DFT-HSE06 gives W substituting for B in Al7BN8 (Cm, monoclinic) (ordered alloy) a shortest W–N bond length, q = +3 of 1.86 Å, an off-center displacement of W (charge state +3) of 0.13 Å, a shortest W–N bond length, q = +2 of 1.89 Å, an off-center displacement of W (charge state +2) of 0.22 Å, a shortest W–N bond length, q = +1 of 1.99 Å and an off-center displacement of W (charge state +1) of 0.31 Å.